First-principles data

Crystal	Case	Functional	Local moment μ(SiF) (within atomic spheres, t = 7.63 fs) [Bohr magnetons]	Local moment μ(SiF) (within atomic spheres, t = 16.32 fs) [Bohr magnetons]	Local moment μ(SiF) (within atomic spheres, t = 26.3 fs) [Bohr magnetons]	Local moment μ(SiF) (within atomic spheres, t = 38.73 fs) [Bohr magnetons]	Local moment μ(SiF) (within atomic spheres, t = 53.32 fs) [Bohr magnetons]	Local moment μ(SiF) (within atomic spheres, t = 70.2 fs) [Bohr magnetons]
β-Si3N4(0001) with 6.0 F and 6.0 NH per nm²	recoil ejection of SiF from the surface, kick 50° from the outward normal at a random open azimuth to the group SiF as a whole, which has 3 Si-N bonds to the surface and whose Si lies 1.28 Å below the highest atom, 1.50 nm² cell at 0 K, one trajectory after a recoil of 27.73 eV	r2SCAN molecular dynamics	0.00	0.29	0.34	0.26	0.01	0.03